Calculated properties

K4IrO4 (C2/m)
functional: r2SCAN meta-GGA
cohesive energy with spin-orbit coupling: 3.75 eV/atom

K3WN3 (Cmcm)
functional: r2SCAN meta-GGA
cohesive energy with spin-orbit coupling: 4.08 eV/atom

ordered Hf1.5Zr1.5Al (R32)
functional: r2SCAN meta-GGA
cohesive energy with spin-orbit coupling: 5.45 eV/atom

RbFeHfS3 (P-1)
functional: r2SCAN meta-GGA
cohesive energy with spin-orbit coupling: 4.79 eV/atom

Na2Mg2WO6 (C2/m)
functional: r2SCAN meta-GGA
cohesive energy with spin-orbit coupling: 5.24 eV/atom

La2TaON3 (Immm)
functional: r2SCAN meta-GGA
cohesive energy with spin-orbit coupling: 6.66 eV/atom

Pt3P2S8 (P-3m1)
functional: r²SCAN+rVV10
cohesive energy with spin-orbit coupling: 4.05 eV/atom

La6PtO12 (R-3)
functional: r2SCAN meta-GGA
cohesive energy with spin-orbit coupling: 6.32 eV/atom

Ca2Ta2O7 (Cmcm)
functional: r2SCAN meta-GGA
cohesive energy with spin-orbit coupling: 6.84 eV/atom

PtC10N2H8Cl4 (P-1)
functional: r²SCAN+rVV10
cohesive energy with spin-orbit coupling: 4.79 eV/atom

K2PtCl6 (I4/m)
functional: r²SCAN+rVV10
cohesive energy with spin-orbit coupling: 3.20 eV/atom

HfNF (R-3m)
functional: r2SCAN meta-GGA
cohesive energy with spin-orbit coupling: 6.69 eV/atom